Computed values

Compound; Symmetry; System; Theory; Remark; Result
V2Ru2PtAu3; Fmmm; -; r2SCAN; doubtful; "electronic density of states near the Fermi level (within about 0.4 eV) 0.688 states/eV per atom; electron spin polarization in an energy window around EF 71.32 %; highest phonon frequency at q = 0 for the cell used in the calculation 225.4 cm-1; maximum site-projected spin moment 1.891 μB"
Sr3NF3; P2_1/m; -; PET-MAD-S 1.6 (machine-learned potential); -; formation energy from the elements -3.00 eV atom⁻¹
Zr2AgSi; P4/mmm; -; LDA; -; average volume per atom 17.5 Å³ per atom
Cu3InO2; R-3m; -; PBEsol; -; incompressibility 58 GPa
Ca3AuN; Pm-3m; -; PBEsol; -; lowest zone-center optical phonon frequency (negative if imaginary) 72.13 cm-1
TaScP2; R-3m; -; MACE-MPA-0 (machine-learned potential); -; "single-crystal elastic constant C44 124.7 GPa; Hill-averaged Poisson ratio 0.203; longitudinal acoustic velocity (polycrystalline average) 5.788 km/s; transverse acoustic velocity vT in polycrystalline form 3.533 km/s; θD^el 454.5 K"
LuCaNaH6; P-6; -0.5% biaxial strain in the (0001) plane; HSE06; -; computed smallest valence-to-conduction band gap at the same k-point 4.793 eV
MgRaPH; P3m1; -0.5% biaxial strain in the (0001) plane; AK13; -; "average high-frequency dielectric constant 5.579; zero-frequency electronic refractive index (directional average) 2.362; birefringence (ne − no) -0.055"
PtYP; P-6m2; -; r2SCAN; -; "a-axis length 4.101 Å; c-axis length 3.918 Å; ρ 9.164 g cm⁻³; mean distance to the closest neighbouring atom 2.603 Å"
CdZnHf2; P4/mmm; -; PBEsol; -; "ab-plane ρ × λ 9.030 10⁻¹⁶ Ω m²; (ρλ)_c 22.51 10⁻¹⁶ Ω m²; Hill-averaged Poisson ratio 0.334; longitudinal acoustic velocity (polycrystalline average) 3.775 km/s; transverse acoustic velocity vT in polycrystalline form 1.883 km/s; θD^el 236.8 K"
LiHSe; Cc; +0.8% uniaxial strain along [001]; PBEsol; -; lowest zone-center optical phonon frequency (negative if imaginary) 73.48 cm-1
CsAu2Cl2I; P21/m; -; MACE-MPA-0 (machine-learned potential); -; formation energy from the elements -0.77 eV atom⁻¹
PdPt2LaSi2; P-3m1; -; PBEsol; -; formation energy from the elements -1.00 eV atom⁻¹
ZnH4O2BrCl; Cm; -; PBEsol; -; "average high-frequency dielectric constant 3.155; zero-frequency electronic refractive index (directional average) 1.776"
Zn2BeS2Se; P3m1; -; WC; -; hole conductivity effective mass (directional harmonic mean) 0.350 m₀
Mg4ZnSe5; R3m; -; HISS; -; θD^el 265.1 K